Si substituting for Al at the 180° domain wall on (213̄0) in wurtzite AlN, an IDB* with a kink every 2½ cells, whose step moves those kinks, at +4% biaxial strain across the polar axis, charge +1, one defect per 83 Å² of wall / HSE06 on r²SCAN+rVV10 geometries (remark: not checked against measurements) / activation energy for motion of an equal area of pristine domain wall 0.654 eV
a vacancy of O at the 180° domain wall on (100) in polar orthorhombic (Pca21) ZrO2, with the tetragonal pattern reversed and the polar layers in register, charge 0, defect at (0.25, 0.75, 0.25) of the non-polar parent's cell, 3-fold O site, one defect per 51 Å² of wall, wall moving with oxygen crossing the cation plane / PBEsol on r²SCAN+rVV10 geometries (remark: not checked against measurements) / activation energy for motion of an equal area of pristine domain wall 0.086 eV